Calculations on Pb3MgSe4 (space group R-3m) with hybrid DFT (HSE06) yield a calculated min. direct gap of 0.939 eV.

With DFT-PBEsol, we obtain for SrTiV2O8 (space group P-3m1) (started as P-3) an enthalpy of formation of -2.72 eV per atom.

Calculations on TaPt2S4Te2 (space group C2/m) (+4.5% biaxial strain in the (001) plane) with vdW-DF-cx yield a calculated band gap E_g of 0.00 eV.

With LAK, we obtain for MgLa2VO6 (space group R-3) a maximum atom-resolved spin moment of 0.949 Bohr magnetons.

Calculations on C10H10Br4N2Pt (space group C2/m) with r2SCAN+D3(BJ) yield a lowest optical phonon frequency at Γ (imaginary shown as negative) of 40.31 cm⁻¹.

Calculations on Cr6FeCoB4 (space group Amm2) with DFT (r2SCAN) yield a cell parameter a of 4.181 angstrom, a b-axis length of 7.103 angstrom, a c-axis lattice parameter of 7.234 angstrom, a density ρ of 7.265 g/cc, an average distance from each atom to its closest neighbor of 2.131 angstrom and a minimum first-shell distance around B of 2.061 angstrom.

With hybrid DFT (HSE06), we obtain for rhombohedral perovskite LaCuO3 (+1% biaxial strain in the (0001) plane, other dimensions held) a calculated band gap E_g of 0.00 eV.

Calculations on NbTaCo3Ir (space group R3m) with DFT (r2SCAN) yield a magnetic moment per atom of 0.82 Bohr magnetons per atom.